Zr_Se point defect in suspended monolayer 2H-WSe2; r2SCAN+rVV10 (remark: a lower bound, as the guest's own compounds aren't counted; not checked against measurements); E^f[D^0] at the W-rich limit, with hcp Zr as the Zr reservoir 1.71 eV; E^f[D^0] at the Se-rich limit, with hcp Zr as the Zr reservoir 2.52 eV